DFT results

- a-GaZnO (Ga:Zn = 1:5), Zn atom (bonded to 4 O at 1.91 to 2.01 Å), defect-free, melt-quenched sample 6: HSE06 on r2SCAN geometries (remark: such values missed their lab check; a learned potential made the glass) C_Q(⁶⁷Zn) 11.0 MHz
- amorphous In-Zn oxide (In:Zn = 1:5), Zn atom (bonded to 4 O at 1.98 to 2.19 Å), defect-free, quenched sample 3: r2SCAN (remark: such values missed their lab check; a learned potential made the glass) C_Q(⁶⁷Zn) -17.3 MHz, quadrupolar asymmetry 0.86
- amorphous In-Ga-Zn oxide (In:Ga:Zn = 1:3:6), Zn atom (bonded to 3 O; to 4 O without the defect; 2.01 Å from the defect) at an O vacancy holding one H (charge -1; as H on metal; the missing O was bonded to 1 Ga and 3 Zn; nearest metals Zn at 1.5 Å, Ga at 1.7 Å, Zn at 2.0 Å, Zn at 2.3 Å and Ga at 3.4 Å): LAK on r2SCAN geometries (remark: such values missed their lab check; a learned potential made the glass; metals trap two of the electrons, and in HSE06 such forms are almost never as stable as charge +1) C_Q(⁶⁷Zn) -16.7 MHz
- a-GaZnO (Ga:Zn = 1:2), Zn atom (bonded to 4 O at 1.89 to 2.00 Å), defect-free, melt-quenched sample 7: HSE06 on r2SCAN geometries (remark: such values missed their lab check; a learned potential made the glass) C_Q(⁶⁷Zn) -9.9 MHz
- a-InZnO (In:Zn = 1:2), Zn atom (bonded to 4 O; 3.82 Å from the defect) at interstitial H (charge -1; as a hydroxyl; nearest metals Zn at 2.2 Å, Zn at 2.4 Å, Zn at 2.5 Å, In at 2.7 Å and In at 2.7 Å): LAK on r2SCAN geometries (remark: such values missed their lab check; a learned potential made the glass; metals trap two of the electrons, and in HSE06 such forms are almost never as stable as charge +1; includes a lasting rearrangement of the glass; the sign means little, as η is near 1) C_Q(⁶⁷Zn) 23.2 MHz